DFT results

| Crystal | Symmetry | System | Functional | Remark | Result |
|---|---|---|---|---|---|
| cubic LiCoGa2 intermetallic | Fm-3m, No. 225 | - | DFT-HSE06 | - | calculated E_gap 0.00 eV |
| monoclinic palladium aluminum fluoride PdAlF7 | P21/c, No. 14 | - | r2SCAN+rVV10 | - | net spin moment 0.00 μB/atom |
| Al7RuSi16O42(O2)3 | P1 | - | r2SCAN+rVV10 | the magnetic order is undecided | highest magnetic moment on any atom 1.32 μ_B; spontaneous magnetization 0.04 T; ferromagnetic stabilization energy relative to the lowest competing magnetic order 0.0 meV per magnetic atom |
| Mg5In6O8(PO4)4 | C2/m | - | r2SCAN+rVV10 | - | net spin moment 0.00 μB/atom |
| orthorhombic Cu4As7TeO24 | Pmm2, No. 25 | - | DFT-r2SCAN | the magnetic order is undecided | highest magnetic moment on any atom 0.69 μ_B; spontaneous magnetization 0.11 T; magnitude of the spin polarization at the Fermi level 84 %; ferromagnetic stabilization energy relative to the lowest competing magnetic order 2 meV per magnetic atom |
| tetragonal tantalum niobium carbide TaNbC2 | I41/amd, No. 141 | - | DFT-r2SCAN | - | modulus of rigidity (G) 222 GPa; elastic modulus 543 GPa |
| orthorhombic cobalt zirconium oxide Co2ZrO6 | Pbcn, No. 60 | - | DFT-r2SCAN | - | modulus of rigidity (G) 126 GPa; elastic modulus 321 GPa |
| alpha-B6O | - | - | derived from HSE06, and from the study of doping limits (r2SCAN, against HSE06's band edges) | - | doping-limit window width 5.12 eV |
| tetragonal GaIn3Li2As2Te2Se2 | P-4m2, No. 115 | - | r2SCAN+rVV10 | - | V/N 27.6 Å3/atom |
| orthorhombic SnZn2SiN4 | Pmn21, No. 31 | - | DFT-HSE06 | - | HSE06 electron DOS mass 0.25 m0; HSE06 conduction-band complexity factor 1; smallest principal electron effective mass (HSE06) 0.24 m0; effective mass m* of electrons along the axis of largest mass from the HSE06 hybrid functional 0.29 m0; HSE06 minimum direct CB1–CB2 splitting near the CBM 1.95 eV; assured N_v*K* for electrons (HSE06) 1 |
| tetragonal magnesium zinc oxide Mg3ZnO4 | I4/mmm, No. 139 | - | DFT-r2SCAN | - | high-frequency dielectric constant ε_∞ (r2SCAN) 3.41 |
| tetragonal Pt2FeAl intermetallic | I4/mmm, No. 139 | (112) surface plane | RPBE | on (112), next to Fe and Pt | RPBE dissociative adsorption energy of H2 (adjacent fragments) -0.38 eV |